Cr at the Σ3 (110) twist grain boundary in bcc Mo, one solute atom per 0.84 nm²; RPBE (remark: the same calculation in r2SCAN missed its lab check); segregation energy at the preferred site with respect to the substitutional position in bulk Mo (negative = exothermic): -0.05 eV